Simulation summary

rhombohedral AlZn2PtY4 (#166), (11-20) face, 5.0-Å-thick slab / r2SCAN+SOC (remark: doubtful: it includes the strain energy of another functional's geometry) / surface energy per unit area: 1.1 J m-2
A-type Y2O3 (#164), (10-11) face, 22.1-Å-thick slab / PBEsol / surface energy per unit area: 2.0 J m-2; vs measured: Y2O3 (cubic, Ia-3): mean surface energy 1.66 J/m² (surface enthalpy)
orthorhombic La2OSe2 (#36), (110) face, 12.0-Å-thick slab / PBEsol+D3(BJ) (remark: doubtful: it includes the strain energy of another functional's geometry) / surface energy per unit area: 1.4 J m-2
InGa4Bi (P6/mmm), (11-20) surface, 11.8 Å film / r2SCAN (remark: doubtful: it includes the strain energy of another functional's geometry) / surface energy per unit area: 0.4 J m-2
rhombohedral Ni2Co3Fe2 (#160), (11-20) face, 4.9-Å-thick slab / PET-OMat-S (machine-learned potential) / surface energy per unit area: 2.4 J m-2
tetragonal Ga4Co5Mg (#123), (110) face, 8.1-Å-thick slab / PBEsol / surface energy per unit area: 1.8 J m-2
orthorhombic W2Nb (#65), (010) face, 13.5-Å-thick slab / HSE06 (remark: doubtful: it includes the strain energy of another functional's geometry) / surface energy per unit area: 3.2 J m-2
HfZrNb2Si2 (I4mm), (100) surface, 3.8 Å film / r2SCAN+SOC (remark: doubtful: it includes the strain energy of another functional's geometry) / surface energy per unit area: 2.4 J m-2
monoclinic NiNbHfSi2 (#12), (010) face, 7.6-Å-thick slab / r2SCAN+rVV10 / surface energy per unit area: 2.8 J m-2
chalcopyrite Ga0.5Al0.5As, (110) face, 6.0-Å-thick slab / PET-OMat-S+D3(BJ) (machine-learned potential) / surface energy per unit area: 0.9 J m-2
hexagonal Al3AgSc3Ge2 (#189), (10-10) face, 17.5-Å-thick slab / LDA (remark: doubtful: it includes the strain energy of another functional's geometry) / surface energy per unit area: 1.4 J m-2
tetragonal PtCuSrGe2 (#119), (100) face, 6.4-Å-thick slab / PBEsol / surface energy per unit area: 1.0 J m-2
NaTl2CrCl6 (P-3m1), (11-20) surface, 13.8 Å film / HSE06 / surface energy per unit area: 0.1 J m-2
rhombohedral HfBaP2 (#166), (11-20) face, 5.8-Å-thick slab / HSE06 (remark: doubtful: it includes the strain energy of another functional's geometry) / surface energy per unit area: 1.0 J m-2
hexagonal CoRu2 (#187), (11-20) face, 6.6-Å-thick slab / HSE06 (remark: doubtful: it includes the strain energy of another functional's geometry) / surface energy per unit area: 2.5 J m-2
monoclinic BiScS3 (#11), (100) face, 6.1-Å-thick slab / PBEsol / surface energy per unit area: 0.4 J m-2